Simulation summary

According to rev-vdW-DF2, the Al-terminated NiAl(100) surface with one Al atom at 2.9 Å depth replaced by W has a height of W above the clean surface's top atoms of -2.81 Å, a displacement of W from the lattice site of 0.05 Å, a distance from W to the nearest Ni of 2.52 Å, a distance from W to the nearest Al of 2.88 Å, a Bader charge of W of 0.28 e and a largest displacement of a host atom of 0.10 Å.